Calculated properties

* OH adsorbed on Si-CH$_{3}$-terminated a-SiO$_{2}$ (4.1 Si-CH$_{3}$ nm⁻²), coverage 0.69 per nm², reacted: its O on 1 Si, CH3 came loose from the slab, and in the surface 1 Si-C bond opened: rev-vdW-DF2//r²SCAN+rVV10 (remark: not checked against measurements; one small patch, and a learned potential made the glass; other products may be lower) E$_{ads}$ for reactive adsorption from the gas phase (negative if exothermic) -2.48 eV